{"formula": "monoclinic HfO2", "sg": "P21/c", "case": "La on Hf's site next to a vacancy of O, on the O site with 3 Hf neighbours at a mean 2.08 Å, net spin 0 μB at charge +1 and 1 μB at charge 0", "xc": "r2SCAN", "remark": "such values missed their lab check", "ΔE_rel at q = +1, initial geometry q = 0 [eV]": 1.15, "Huang–Rhys S of the final charge state +1 after a vertical transition at the geometry of charge state 0": 38, "effective phonon energy ħΩ in charge state +1, along the +1/0 configuration coordinate [meV]": 25, "ΔE_rel at q = 0, initial geometry q = +1 [eV]": 1.18, "Huang–Rhys S of the final charge state 0 after a vertical transition at the geometry of charge state +1": 36, "effective phonon energy ħΩ in charge state 0, along the +1/0 configuration coordinate [meV]": 28}
{"formula": "β-Si3N4", "case": "Si-site Ag (AgSi), net spin 2 μB at charge -1 and 1 μB at charge -2", "xc": "r2SCAN", "remark": "such values missed their lab check", "ΔE_rel at q = -1, initial geometry q = -2 [eV]": 0.51, "Huang–Rhys S of the final charge state -1 after a vertical transition at the geometry of charge state -2": 9.6, "effective phonon energy ħΩ in charge state -1, along the -1/-2 configuration coordinate [meV]": 37, "ΔE_rel at q = -2, initial geometry q = -1 [eV]": 0.54, "Huang–Rhys S of the final charge state -2 after a vertical transition at the geometry of charge state -1": 10, "effective phonon energy ħΩ in charge state -2, along the -1/-2 configuration coordinate [meV]": 40}
{"formula": "4H-SiC", "sg": "P6_3mc", "case": "Cl–vacancy defect pair (ClC–VC), on the hexagonal site of C and the hexagonal site of C, net spin 0 μB at charge +1 and 1 μB at charge 0", "xc": "HSE06", "remark": "such values missed their lab check", "ΔE_rel at q = +1, initial geometry q = 0 [eV]": 0.70, "Huang–Rhys S of the final charge state +1 after a vertical transition at the geometry of charge state 0": 13, "effective phonon energy ħΩ in charge state +1, along the +1/0 configuration coordinate [meV]": 52, "ΔE_rel at q = 0, initial geometry q = +1 [eV]": 0.44, "Huang–Rhys S of the final charge state 0 after a vertical transition at the geometry of charge state +1": 8.4, "effective phonon energy ħΩ in charge state 0, along the +1/0 configuration coordinate [meV]": 47}
{"formula": "quartz (SiO2)", "sg": "P3_221", "case": "Si-site Hg (HgSi), net spin 1 μB at charge +1 and 0 μB at charge 0", "xc": "r2SCAN", "remark": "it has rearranged away from the named sites; the same atoms are lower as another defect; from an extrapolated curve; such values missed their lab check", "ΔE_rel at q = +1, initial geometry q = 0 [eV]": 0.61, "Huang–Rhys S of the final charge state +1 after a vertical transition at the geometry of charge state 0": 13}
{"formula": "diamond cubic Si", "case": "Sb–N defect pair (Sb_Si–N_i), net spin 0 μB at charge +2 and 1 μB at charge +1", "xc": "DD-r2SCAN", "remark": "such values missed their lab check", "ΔE_rel at q = +2, initial geometry q = +1 [eV]": 0.15, "Huang–Rhys S of the final charge state +2 after a vertical transition at the geometry of charge state +1": 7.6, "effective phonon energy ħΩ in charge state +2, along the +2/+1 configuration coordinate [meV]": 20, "ΔE_rel at q = +1, initial geometry q = +2 [eV]": 0.12, "Huang–Rhys S of the final charge state +1 after a vertical transition at the geometry of charge state +2": 4.8, "effective phonon energy ħΩ in charge state +1, along the +2/+1 configuration coordinate [meV]": 25}
{"formula": "hexagonal GaN", "case": "Tc on Ga's site, net spin 2 μB at charge +2 and 1 μB at charge +1", "xc": "DD-r2SCAN", "remark": "such values missed their lab check", "ΔE_rel at q = +2, initial geometry q = +1 [eV]": 0.54, "Huang–Rhys S of the final charge state +2 after a vertical transition at the geometry of charge state +1": 11, "effective phonon energy ħΩ in charge state +2, along the +2/+1 configuration coordinate [meV]": 43, "ΔE_rel at q = +1, initial geometry q = +2 [eV]": 0.54, "Huang–Rhys S of the final charge state +1 after a vertical transition at the geometry of charge state +2": 11, "effective phonon energy ħΩ in charge state +1, along the +2/+1 configuration coordinate [meV]": 42}